Computed values

InGaZnO4 in a low-density amorphous state at 4.75 g/cm³, O atom (neighbours Ga at 1.96 Å (which has 4 O), In at 2.19 Å (5 O), In at 2.21 Å (5 O), In at 2.25 Å (5 O); 2.71 Å from the defect) at an O vacancy (charge +2; the missing O was bonded to 2 In, 1 Ga and 1 Zn; nearest metals Ga at 2.1 Å, In at 2.2 Å, In at 2.7 Å, Zn at 2.9 Å and Ga at 3.1 Å) | DFT-r2SCAN (remark: such values missed their lab check; a learned potential made the glass; includes a lasting rearrangement of the glass) | ¹⁷O quadrupolar coupling constant C_Q 1.59 MHz | ηQ 0.56